compound, symmetry, system, theory, remark, result
Al1 Ga1 In2 Se3 Te1, Pm, -, rSCAN, doubtful: it includes the strain energy of another functional's geometry, formation energy -0.6 eV per atom
Ag1 La5 Pb3, P6_3/mcm, "lanthanum-site calcium (14-fold site), 1 in 20", r2SCAN+SOC, -, density of electronic states g(E) within roughly 0.4 eV on either side of the Fermi level 0.885 states/eV per atom